| formula | space group | case | theory | result |
|---|---|---|---|---|
| Sr2Bi2O7 | Imma | -0.8% uniaxial strain parallel to [001] | CHGNet 0.3.0 (machine-learned potential) | energy relative to the unstrained cell 0.389 meV/atom; uniaxial stress, positive in tension -0.988 GPa |
| ScInGa2N4 | P2/m | +3% uniaxial strain along [001] | DFT (PBEsol) | energy relative to the unstrained cell 7.702 meV/atom; uniaxial stress, positive in tension 7.860 GPa |
| MgCdZnO3 | P-3m1 | -3% uniaxial strain parallel to [0001] | r²SCAN-L | energy relative to the unstrained cell 7.164 meV/atom; uniaxial stress, positive in tension -6.677 GPa |
| ordered Sn0.5Ge0.5O2 | I-4m2 | +2% equibiaxial strain in (001) | rigid-ion Morse (force field) | energy relative to the unstrained cell 9.908 meV/atom; mean in-plane stress, positive in tension 6.645 GPa |
| skutterudite IrSb3 | - | -1.6% equibiaxial strain in (111) | DFT (PBEsol) | energy relative to the unstrained cell 8.227 meV/atom; mean in-plane stress, positive in tension -3.368 GPa |
| Sr2Sc3InO8 | Cm | (100) plane strained biaxially by +2.25%, remaining dimensions unchanged | DFT (r2SCAN) | energy relative to the unstrained cell 13.73 meV/atom; mean in-plane stress, positive in tension 7.252 GPa |
| LiHg2BSe4 | I-4 | -3% equibiaxial strain in (001) | PET-MAD-S 1.6 (machine-learned potential) | energy relative to the unstrained cell 10.48 meV/atom; mean in-plane stress, positive in tension -2.499 GPa |
| Sr2IrH5 | I4mm | +2.4% uniaxial strain parallel to [001] | DFT (r2SCAN) | energy relative to the unstrained cell 2.127 meV/atom; uniaxial stress, positive in tension 2.053 GPa |
| GaAlBAs3 | P3m1 | (0001) plane strained biaxially by +3%, remaining dimensions unchanged | SevenNet-0 (machine-learned potential) | energy relative to the unstrained cell 16.50 meV/atom; mean in-plane stress, positive in tension 4.194 GPa |
| In2GaAlP4 | Cm | -1.2% biaxial strain in the (100) plane | GFN1-xTB (tight binding) | energy relative to the unstrained cell 2.997 meV/atom; mean in-plane stress, positive in tension -1.695 GPa |
| GeBi4Te7 | P-3m1 | -2.4% uniaxial strain parallel to [11-20] | r²SCAN+rVV10 | energy relative to the unstrained cell 3.508 meV/atom; uniaxial stress, positive in tension -1.409 GPa |
| Ga5Al2SbAs6 | R3m | +1% uniaxial strain parallel to [11-20] | MACE-MPA-0 (machine-learned potential) | energy relative to the unstrained cell 0.614 meV/atom; uniaxial stress, positive in tension 0.806 GPa |